First-principles data

| Crystal | Symmetry | Functional | Result |
|---|---|---|---|
| Cs₂IrI₂Br₄ | I4/mmm, no. 139 | r2SCAN+rVV10 | electronic density of states at the Fermi level N(E_F) 0.57 per eV per atom |
| Zr₂Mo₃Ge₄ | P2₁/c, no. 14 | DFT (r2SCAN) | zirconium 4d occupation number per atom 3.1; normalized first moment of the occupied Zr 4d projected density of states about E_F -2.86 eV; molybdenum 4d occupation number per atom 5.5; normalized first moment of the occupied Mo 4d projected density of states about E_F -2.78 eV; germanium 4s occupation number per atom 1.2; normalized first moment of the occupied Ge 4s projected density of states about E_F -9.94 eV |
| Sr₂Ag₂In | C2/c, no. 15 | DFT (r2SCAN) | ρλ along the worst axis 28.9 ×10⁻¹⁶ Ω m² |
| Ca2Au4InAl3 | P-4m2 | DFT (r2SCAN) | elastic shear modulus 24.5 GPa; Young's modulus of elasticity 67.0 GPa; Poisson's ratio 0.37; calculated density 8.41 g/cm^3; bulk modulus B 84.2 GPa; universal elastic anisotropy index 0.16 |
| LaAl | Cmcm, no. 63 | DFT (r2SCAN) | cell volume per atom 26.6 Å3/atom |
| KCd₂F₆ | P-31m, no. 162 | DFT (r2SCAN) | magnetic moment at the Cd site 0.11 μ_B; magnetic moment at the F site 0.14 μ_B |
| Ba₂UCu₂As₄ | C2/m, no. 12 | r2SCAN+rVV10 | barium 5p occupation number per atom 6.0; normalized first moment of the occupied Ba 5p projected density of states about E_F -13.30 eV; uranium 6d occupation number per atom 2.8; uranium 5f occupation number per atom 2.9; normalized first moment of the occupied U 5f projected density of states about E_F -0.65 eV; copper 3d occupation number per atom 9.7 |
| MnNpBr6 | R-3 | r2SCAN+U | ⟨q_Bader⟩(Mn) 1.39 e; ⟨q_Bader⟩(Np) 2.18 e; ⟨q_Bader⟩(Br) -0.59 e |